Computed values

We ran r2SCAN on AlSi6 (Cmmm) and found that its volume is 20 Å³ per atom.

We ran r2SCAN+rVV10 on As3Au3CuNb (C2/m) and found that its volume is 17 Å³ per atom.

We ran r2SCAN on F3NY2 (P4_2/mcm) and found that its density is 4.92 g/cm³, its energy above competing phases is 72 meV/atom and its cohesive energy is 6.18 eV/atom.

We ran r2SCAN on C3GaNb4 (P6_3/mmc) and found that its energy of formation is -0.7 eV per atom.